{"formula": "FeIr4In3", "sg": "P4/mmm", "case": "+1.2% biaxial strain in the (001) plane", "xc": "GAM", "remark": "doubtful: it relaxed to a cell whose proportions differ from the given one's by over 8%", "cell volume per atom [Å³ per atom]": 16.5}
{"formula": "ZrHf2Sr2O8", "sg": "C2/m, No. 12", "xc": "TASK", "theoretical energy gap [eV]": 5.42}
{"formula": "Al4N3P", "sg": "Amm2, No. 38", "xc": "AM05", "density of states within about 0.2 eV of the Fermi energy [states/eV per atom]": 0.058}
{"formula": "γ-MgH2", "sg": "Pbcn, No. 60", "xc": "TM", "orientationally averaged effective hole mass (harmonic average) [m0]": 1.195}
{"formula": "higher manganese silicide Mn4Si7", "expt.": "band gap = 0.6 eV (from intrinsic conduction above 500 C, compositions MnSi1.73 to MnSi1.75)", "xc": "GGA-PBEsol", "theoretical energy gap [eV]": 0.79}
{"formula": "TiGeSe", "sg": "P4/nmm, No. 129", "case": "+0.5% uniaxial strain along [100]", "xc": "BEEF-vdW", "cell volume per atom [Å³ per atom]": 17.5}
{"formula": "Pd8W", "sg": "I4/mmm, No. 139", "xc": "MACE-MPA-0 (machine-learned potential)", "formation energy from the elements [eV atom⁻¹]": -0.11}
{"formula": "SbP5", "sg": "Cm, No. 8", "case": "-1.5% biaxial strain in the (001) plane", "xc": "r2SCAN+D3(BJ)", "density of states within about 0.2 eV of the Fermi energy [states/eV per atom]": 0.076, "energy relative to the unstrained structure [meV atom⁻¹]": 3.788, "half-trace of the in-plane stress tensor (compression negative) [GPa]": -1.933}
{"formula": "Ge4P5N3", "sg": "R3", "xc": "OFR2", "cell volume per atom [Å³ per atom]": 14.0}
{"formula": "ordered SnS0.2Se1.8", "sg": "P3m1, No. 156", "xc": "r2SCAN+D3(BJ)", "orientationally averaged effective hole mass (harmonic average) [m0]": 0.587, "GH [GPa]": 20.06, "Hill-averaged Young's modulus [GPa]": 49.90, "elastic stiffness c11 [GPa]": 113.2, "elastic stiffness c12 [GPa]": 30.33}
{"formula": "Ir2FeHf3", "sg": "P4/mmm, No. 123", "case": "-2.4% biaxial strain in the (001) plane", "xc": "GGA-PBEsol", "cell volume per atom [Å³ per atom]": 16.4}
{"formula": "CO2", "sg": "P42/mnm", "case": "at 4 GPa", "xc": "DD-RSH-CAM", "theoretical energy gap [eV]": 11.90}
{"formula": "GaBN2", "sg": "P-6m2, No. 187", "case": "at 3 GPa", "xc": "HSE06+D3", "electron effective mass m* [m0]": 0.55}
{"formula": "Os2Sb2TeS", "sg": "P-1, No. 2", "xc": "r²SCAN", "orientationally averaged effective hole mass (harmonic average) [m0]": 0.641}
{"formula": "Ni2S3", "sg": "R-3m", "case": "at 4.5 GPa", "xc": "rev-vdW-DF2", "density of states within about 0.2 eV of the Fermi energy [states/eV per atom]": 0.373}
{"formula": "MoHf2Si2", "sg": "C2/m, No. 12", "xc": "PET-OMat-S (machine-learned potential)", "GH [GPa]": 79.50, "Hill-averaged Young's modulus [GPa]": 204.9, "polycrystalline Poisson's ratio ν (Hill average)": 0.289, "aggregate compressional wave velocity VP [km/s]": 5.210, "polycrystalline transverse sound velocity [km/s]": 2.838, "ΘD (elastic) [K]": 365.6}
{"formula": "PdLa2As2", "sg": "P6_3/mmc, No. 194", "case": "+2% biaxial strain in the (0001) plane", "xc": "GGA-PBEsol", "cell volume per atom [Å³ per atom]": 25.0}
{"formula": "SnAg2CaSe4", "sg": "I-42m, No. 121", "xc": "evGW0@r2SCAN", "theoretical minimum direct band gap [eV]": 1.639}
{"formula": "As2Se3", "sg": "C2/m", "case": "-2% uniaxial strain along [010]", "expt.": "unstrained As2Se3 (amorphous): optical gap = 1.8 eV (approximate)", "xc": "HSE06+D3", "theoretical energy gap [eV]": 1.08}
{"formula": "Kr", "sg": "P63/mmc", "case": "at 8 GPa", "expt.": "Kr (solid, Fm-3m) at ambient pressure: band gap = 11.61 eV", "xc": "HSE06+D3", "theoretical energy gap [eV]": 9.30}
{"formula": "LaIrPd", "sg": "Imma", "xc": "r²SCAN", "formation energy from the elements [eV atom⁻¹]": -0.76}
{"formula": "LuInCl2Br4", "sg": "C2", "xc": "SevenNet-l3i5+D3(BJ) (machine-learned potential)", "cell volume per atom [Å³ per atom]": 30.8}
{"formula": "Sc4Po3Te", "sg": "Pm-3m", "xc": "HSE06", "formation energy from the elements [eV atom⁻¹]": -0.94}
{"formula": "GaPdCaGe", "sg": "R3m, No. 160", "xc": "r²SCAN", "theoretical energy gap [eV]": 0.00}